Calculated properties

## ZB indium phosphide, substitutional Ni on the In site, lowest formation energy configuration for each q
DD-r²SCAN results
elastic dipole P at charge 0, with P<sub>ij</sub> = P δ<sub>ij</sub> (positive for expansion of the host): -8.5 eV

## sphalerite zinc selenide, substitutional Al on the Zn site, lowest formation energy configuration for each q
r2SCAN meta-GGA results
remark: not checked against measurements
triply degenerate eigenvalue of the elastic dipole tensor (q = +1, E<sub>F</sub> = E<sub>v</sub>, > 0 for dilatation of the crystal): 1.7 eV